Cl/Cu(100) at a coverage of 7.9 atoms/nm², recoil ejection of CuCl from the surface, CuCl incl. shared ligands, outward surface-normal kick, 8 Cu-Cu, 1 Cu-Cl, 3 Cl-Cu surface bonds, Cu 1.66 Å below the top atom, 1.01 nm² cell, 0 K
functional: r²SCAN
remark: this method missed its lab check on differences between elements' cohesive energies
energy cost of removing a neutral CuCl group with both fragment and surface held rigid: 4.55 eV

Ga single atom on defective free-standing 1H-WSe2 monolayer with a four-atom vacancy (1 W + 3 neighbouring Se) cut from the upper side
functional: HSE06+rVV10 on r²SCAN+rVV10 geometries
remark: the same calculation in r2SCAN+rVV10 missed its lab check
E_ads at the most favorable site, referenced to the isolated atom, positive for binding: 3.30 eV
transition-state energy relative to the isolated atom, for passage through the sheet: -2.36 eV
most favorable site energy, adatom on the perfect sheet as reference: -2.37 eV
energy of the penetration transition state referenced to the adatom on the pristine sheet: -1.43 eV

adsorbate-free Ta(110), adsorbed product of the step Hf(NMe2)4 → Hf(NMe2)3* + NMe2*, surface coverage 0.81 nm⁻²
functional: r²SCAN on r²SCAN+rVV10 geometries
remark: the product may have lower forms
work function (WF) of the surface with the adsorbed species: 3.07 eV

Ga1 N1, Zn atom occupying a Ga lattice site complexed with a Ca atom occupying a Ga lattice site, charge -1, spin 1/2, about Cs symmetry, nucleus: Ga with 4 N at 1.91 to 1.96 Å, 3.42 Å from the atom with the most spin, mean of 2 alike
functional: r²SCAN on HSE06 geometries
⁶⁹Ga quadrupolar coupling constant C_Q: -11.2 MHz
integrated spin magnetization in the atom's Voronoi volume: -0.002 electrons

lone Co adatom at a step of Pt(100) whose edge runs along a close-packed row
functional: RPBE
E_step − E_terrace (adatom at the lower step edge): -0.131 eV

gas-phase insertion pathway from AlCl3 + GeH2 to Al(GeH2Cl)Cl2
functional: ωB97X-D3(BJ)
relative entropy ΔS of the singlet TS in step 2 of 2 at 298 K and 1 bar (separated reactants as zero): -155.9 J/(mol K)
ZPE correction to the TS enthalpy relative to the isolated reactants (singlet surface, step 2 of 2): 13.4 kJ/mol

hexagonal Os (No. 194), free-standing (0001) nanofilm (thickness 1.08 nm), 5 atomic layers thick, top surface covered by an ordered oxygen overlayer at 7.7 atoms nm⁻², T = 300 K, current ∥ [11-20]
functional: PBEsol on rescaled r²SCAN geometries
remark: not checked against measurements
width-normalized ballistic conductance at ΔE_F = -0.2 eV: 14.6 G₀/nm
width-normalized ballistic conductance at ΔE_F = -0.1 eV: 14.7 G₀/nm
width-normalized ballistic conductance at ΔE_F = +0.1 eV: 15.7 G₀/nm
width-normalized ballistic conductance at ΔE_F = +0.2 eV: 16.1 G₀/nm

(10-10) surface of AlN with one NH2 group bound to each outermost aluminum atom and one hydrogen atom to each outermost nitrogen atom, N atom (in C6H18N3Sn; bonded to 2 C and Sn; accepting an H bond from N) of the adsorbed product of the step N-H* + Sn(NMe2)4 → N-Sn(NMe2)3* + HNMe2, surface coverage 1.08 nm⁻²
functional: r²SCAN ΔSCF on r²SCAN+rVV10 geometries
remark: not checked against measurements; the product may have lower forms
ΔE_B(N 1s) vs. gas-phase Sn[N(CH3)2]4 (N bonded to 2 C and Sn): -1.54 eV
initial-state contribution to the N 1s core-level shift relative to N bonded to 2 C and Sn in gas-phase Sn(NMe2)4: -0.48 eV
final-state component of the N 1s XPS shift relative to N with 2 C and Sn neighbors in gaseous tetrakis(dimethylamido)tin: -1.06 eV

gas-phase formation of Hf(NH2)3Cl and HCl from Hf(NH2)2Cl2 and NH3 by protonolysis
functional: ωB97X-D3(BJ)
r(Hf–Cl) of the reacting bond in the first reactant: 2.36 Å
Mayer bond order of the reacting Hf-Cl bond in the first reactant: 1.07
Hirshfeld partial charge on the Hf atom of the first reactant: 0.73 e
second reactant's reacting H–N bond length: 1.01 Å
Mayer bond order (MBO) of the reactive H–N bond in the second reactant: 1.00

initial transition state for cleaving the Si-Si bond of SiF3-SiH2OH (cluster model of Si) with aqueous OH⁻, 3 further explicit waters, etchant at 1 mol/L, associative path; at this point: Si-O forms and H transfer
functional: ωB97M-V/SMD//B3LYP-D4
WBI of the Si–Si bond to the leaving group: 0.86
intrinsic atomic orbital (IAO) charge on the Si center: 1.57 e
partial charge on the leaving silicon from intrinsic atomic orbital analysis: 0.77 e
forming-bond Si–O Wiberg index: 0.38

cubic Sc2O3 (No. 206), vacant O site complexed with an Al atom occupying a Sc lattice site, q = +2, 6-fold coordinated Sc site, host Sc–O bond lengths 2.08–2.16 Å
functional: r²SCAN
remark: such values missed their lab check
mean initial-state O 1s binding energy shift of 2 atoms at 1.8 Å from the defect centre, relative to the pristine crystal: 0.62 eV
defect-induced change in the 1s binding energy of one oxygen atom 2.3 Å from the center of the defect (initial-state model, relative to the perfect crystal): 0.45 eV
defect-induced change in the 1s binding energy of one oxygen atom 2.5 Å from the center of the defect (initial-state model, relative to the perfect crystal): 0.36 eV
defect-induced change in the 1s binding energy of one oxygen atom 2.8 Å from the center of the defect (initial-state model, relative to the perfect crystal): 0.47 eV
defect-induced change in the 1s binding energy of one oxygen atom 3.1 Å from the center of the defect (initial-state model, relative to the perfect crystal): 0.57 eV
defect-induced change in the 1s binding energy of one oxygen atom 3.2 Å from the center of the defect (initial-state model, relative to the perfect crystal): 0.76 eV

Cl transfer to the surface (Si2Cl6* → SiCl2SiCl3* + Cl*) on the Si-terminated CoSi2(111) slab with a preadsorbed Co layer of 5.4 atoms nm⁻², surface cell area 1.12 nm²
functional: rev-vdW-DF2
remark: the saddle is mainly another motion than the bond's breaking
Cl–Si distance in the transition state, breaking bond: 2.08 Å
imaginary frequency of the transition state (magnitude, rigid slab): 48 cm⁻¹
Q_ads^TS (Bader, net): -0.21 e
ZPE correction to the forward barrier: -0.01 eV

PtAl2 (Fm-3m), fluorite-type structure, in compression along [111], other stresses relaxed
functional: r²SCAN
remark: past the first instability in r2SCAN
transverse strain along [1-10] at 8% compressive strain: 2.8 %
transverse strain along [1-10] at 10% compressive strain: 3.5 %
transverse strain along [1-10] at 12% compressive strain: 4.2 %
transverse strain along [1-10] at 14% compressive strain: 4.9 %
transverse strain along [1-10] at 16% compressive strain: 5.6 %
transverse strain along [1-10] at 18% compressive strain: 6.3 %

gaseous Mo(NH2NH)Br3
functional: ωB97M-V//ωB97X-D3(BJ)
remark: the singlet is spin-contaminated, so the true gap may be twice this
E(singlet) − E(triplet): 33.3 kJ/mol

trigonal Al3 Pd2 (No. 164)
functional: r²SCAN
remark: not checked against measurements
bulk ballistic conductance per unit area along [1-210] at room temperature: 0.538 ×10¹⁵ S/m²

vapor-phase oxidative addition of CH3CH2I at the metal center of Ru(dmbd)(CO)2 leading to Ru(C2H5)(dmbd)I(CO)2, dmbd: 2,3-dimethylbutadiene
functional: ωB97M-V//ωB97X-D3(BJ)
remark: this method missed its lab check on transition metals' reaction enthalpies
Gibbs free energy of reaction at 100 °C and 1 bar: -28.2 kJ/mol
Gibbs free energy of reaction at 200 °C and 1 bar: -8.9 kJ/mol
Gibbs free energy of reaction at 300 °C and 1 bar: 10.1 kJ/mol
Gibbs free energy of reaction at 400 °C and 1 bar: 28.9 kJ/mol

amorphous InGaZnO4 with a surface OH density of 6.9 nm⁻², C atom (in C3H7AlO; bonded to H, O and 2 C) of the adsorbed product of the step O-H* + O-AlMe(OiPr)* → (O)2Al(OiPr)* + CH4 (earlier: AlMe2(OiPr) monomer binds at O-H and loses Me as CH4), surface coverage 0.86 nm⁻²
functional: HSE06 ΔSCF on r²SCAN+rVV10 geometries
remark: its lab check passed, but had no case like this; one small patch, and a learned potential made the glass; the surface is metastable, as it has a lower form; the product may have lower forms
BE(C 1s) relative to E_vac of the surface prior to adsorption (single-line experimental calibration): 291.52 eV

β-Si3N4 (P63/m), interstitial O next to interstitial O, net spin 0 μB at charge 0 and 1 μB at charge -1, in a metastable form at charge -1
functional: HSE06
ΔQ in the one-dimensional configuration coordinate diagram (0/-1): 2.75 amu^½ Å
maximum atomic displacement between charge states 0 and -1: 0.43 Å

amorphous indium gallium oxide with an atomic In:Ga ratio of 1:5, O atom (neighbours Ga at 1.83 Å (which has 4 O), Ga at 1.89 Å (4 O), Ga at 2.14 Å (5 O); 1.45 Å from the defect) at an O vacancy (charge +2; the missing O was bonded to 1 In and 2 Ga; nearest metals Ga at 1.7 Å, Ga at 2.3 Å, In at 2.5 Å, Ga at 3.0 Å and Ga at 3.2 Å)
functional: HSE06 on r²SCAN geometries
remark: such values missed their lab check; a learned potential made the glass
NQCC C_Q for ¹⁷O: 6.04 MHz
asymmetry parameter η of the electric field gradient tensor: 0.77

amorphous indium gallium zinc oxide with an atomic ratio of In:Ga:Zn = 2:1:3, Zn atom (bonded to 4 O; 2.46 Å from the defect) at interstitial H (charge -1; as a hydroxyl; nearest metals Zn at 2.5 Å, Zn at 2.5 Å, In at 2.7 Å, Ga at 2.7 Å and Zn at 3.2 Å)
functional: LAK on r²SCAN geometries
remark: such values missed their lab check; a learned potential made the glass; it may ionize in a larger cell; metals trap two of the electrons, and in HSE06 such forms are almost never as stable as charge +1
nuclear quadrupole coupling constant C_Q of ⁶⁷Zn: 19.5 MHz

SiO2 on Si(110), O atom (bonded to 2 Si at 1.64 Å with an angle of 124°; 2.7 Å from the defect's centre; 3.6 Å into the amorphous SiO2 from the interface) at a Si dangling bond (backed by three O) with added OH (charge 0; 4.5 Å into the amorphous SiO2 from the interface) in a stack
functional: PBEsol ΔSCF on HSE06 geometries
remark: atoms' shifts narrowly missed their lab check; one small model of the interface
O 1s chemical shift relative to the same atom in the absence of the defect: 0.37 eV
initial-state contribution to the O 1s core-level shift relative to the same atom without the defect: 0.43 eV
O 1s ΔBE, final-state part (with defect minus without, same atom): -0.06 eV

CuCl2(001), reaction Cu(SMe2)* + SMe2(g) → Cu(SMe2)2* at a top Cu atom (originally bonded to 4 Cl), 1.67 nm² surface cell
functional: r²SCAN+rVV10
remark: not checked against measurements; a lower magnetic state may exist; a state may be metastable
reaction energy of ligand uptake: -0.45 eV

O1 Zn1, Na atom occupying a Zn lattice site complexed with an Ag atom occupying a Zn lattice site, charge 0, spin 1, about Cs symmetry, nucleus: O with 2 Zn at 1.95 Å, 1 Ag at 2.06 Å and 1 Na at 2.24 Å, 2.06 Å from the atom with the most spin
functional: PBEsol on HSE06 geometries
isotropic part of the ¹⁷O hyperfine tensor: -14.1 MHz
uniaxial hyperfine constant b of the oxygen-17 nucleus (A∥ = a + 2b): -20.2 MHz
e²qQ/h for ¹⁷O: -5.00 MHz
integrated spin magnetization in the atom's Voronoi volume: 0.314 electrons

HI on the Al-terminated (110) surface of Al3Ta precovered with 6.5 I/nm², surface cell area 1.4 nm²
functional: optB88-vdW//rev-vdW-DF2
remark: the same calculation in rev-vdW-DF2 missed its lab check on clean surfaces; the layer has a lower arrangement that the search missed
adsorption energy (negative values indicate binding): -0.33 eV

single Pd-for-Mo substitution 2.3 Å deep in the Mo/Si-terminated (110) slab of tetragonal MoSi2
functional: r²SCAN+rVV10 on rescaled rev-vdW-DF2 geometries
remark: the same calculation in rev-vdW-DF2 missed its lab check on pure metals
formation energy of substitutional Pd on the Mo site (referenced to the elemental solids): 2.00 eV
E_segr from a like site at 4.6 Å depth to this site (negative if exothermic): -0.36 eV

subsurface interstitial H under the ferromagnetic Ni(100) surface, 1.8 H atoms/nm², most stable site 2.15 to 4.3 Å deep
functional: rev-vdW-DF2
vertical offset of H above the highest atoms of the clean substrate: -3.44 Å
minimum H–Ni interatomic distance: 1.78 Å
Bader charge on H: -0.17 e
Δm of the slab: -0.5 μ_B

parallel bilayer of CdI2-type ZnI2 sliding from AbC AbC to AbC BcA stacking, stacking listed bottom to top, anions in uppercase
functional: r²SCAN+rVV10
remark: not checked against measurements; rough, as the fitted sliding curve is poor
barrier to interlayer sliding from the AbC AbC stacking order: 14.83 meV per unit cell
areal energy barrier to sliding, leaving the AbC AbC stacking configuration: 1.052 meV/Å²
energy barrier for sliding out of AbC BcA stacking: 11.79 meV per unit cell

antipolar orthorhombic (Pbca) ZrO2 doped with 12.5 cat.% Al, charge-compensated by oxygen vacancies on 3.12% of the O sites, epitaxially strained to the (111) plane of the polar phase at +2% biaxial strain, in its own lowest-energy orientation, single Zr28Al4O62 SQS
functional: r²SCAN+rVV10
remark: the antipolar phase is strongly distorted
mean atomic charge of Al from Bader analysis: 2.58 e
mean atomic charge of Zr from Bader analysis: 2.69 e
mean atomic charge of O from Bader analysis: -1.38 e

interstitial O near the interface of Al2O3 on cation-terminated In0.5Ga0.5As(001), 0.7 Å into the In0.5Ga0.5As from interface 2, the lower cation-terminated (001) face of In0.5Ga0.5As against Al2O3, bonded to 1 As + 1 In at charge +2, bonded to 1 Al + 1 Ga + 1 In at charge -2
functional: HISS
remark: one site in one model; includes a wider rearrangement of the stack; the defect moves or rebonds away from this site; not converged with the cell's size; its depth differs with its charge; the same calculation in HSE06 missed its lab check
effective correlation energy U for defect charge q = 0: 1.71 eV

Ga1 P1, Nb atom occupying a Ga lattice site
functional: r²SCAN
remark: this charge state isn't settled
Bader charge on Nb for defect charge state q = -1: 1.21 e

gas-phase insertion pathway from Ti(CH3)Cl3 + SiCl2 to Ti(SiCl2CH3)Cl3
functional: ωB97X-D3(BJ)
Hirshfeld charge at the Ti center of the product: 0.34 e
Hirshfeld charge at the Si center of the product: 0.24 e

reaction NiCl* → Ni* + Cl* on Ni-terminated δ-Ni2Si(100) (axes b < a < c) precovered with 15.3 Si per nm², surface cell area 1.05 nm²
functional: harmonic transition-state theory on r²SCAN+rVV10//rev-vdW-DF2
remark: the same calculation in rev-vdW-DF2 missed its lab check on clean surfaces' barriers; the barrier may be far too high, as the path may not begin at the reactant's lowest pose
log10 of the reverse rate constant in s⁻¹ at 300 °C, per site at unit coverages: 4.6